{"formula": "beta-bismuth(I) iodide", "xc": "r²SCAN+rVV10", "mh* along the heaviest direction [m₀]": 10.5, "energy separation between the highest and second-highest valence bands at the VBM k-point [eV]": 0.50, "minimum energy separation to the next conduction band for states near the CBM [eV]": 0.33, "minimum energy spacing between the highest and second-highest valence bands near the band edge [eV]": 0.31, "heavier-carrier mean m* [m₀]": 0.78}
{"formula": "Cs2PaF7", "sg": "C2/c, monoclinic", "xc": "HSE06", "theoretical lowest direct bandgap [eV]": 6.28}
{"formula": "ThPdGa2", "sg": "Cmcm, orthorhombic", "xc": "PBEsol", "resistivity of a square wire of width 8 nm at 300 K [micro-ohm cm]": 40.1}
{"formula": "sodium hexafluoroarsenate(V)", "sg": "Fm-3m, cubic", "xc": "r2SCAN", "optical permittivity ε_opt": 1.70, "frequency of the lowest-lying optic mode at the zone centre [1/cm]": -39, "frequency of the highest optical mode at the Γ point (LO–TO splitting included) [1/cm]": 748}
{"formula": "Pb3Se2Br2", "sg": "R-3m", "xc": "r2SCAN", "mh* along the heaviest direction [m₀]": 1.31, "energy separation between the highest and second-highest valence bands at the VBM k-point [eV]": 0.94, "minimum energy separation to the next conduction band for states near the CBM [eV]": 1.01, "minimum energy spacing between the highest and second-highest valence bands near the band edge [eV]": 0.64, "r2SCAN mean effective mass m* of the heavier carrier type [m₀]": 0.48}
{"formula": "Ba3SnSi2O9", "sg": "C2/c, monoclinic", "xc": "r²SCAN+rVV10", "D_calc [g/cm^3]": 4.55, "decomposition energy (negative if stable) [meV atom⁻¹]": 114, "atomisation energy per atom [eV/atom]": 5.96}
{"formula": "ZrIr3B", "sg": "Pm-3m, cubic", "xc": "r2SCAN", "ΔEf [eV/atom]": -0.6}
{"formula": "KScH3", "sg": "Pm-3m, cubic", "xc": "r2SCAN", "remark": "the magnetic order is undecided", "highest magnetic moment on any atom [μB]": 0.17, "saturation magnetization [T]": 0.00, "magnitude of the spin polarization at the Fermi level [%]": 0.0, "energy change from FM to the most stable non-FM ordering [meV per magnetic atom]": -3}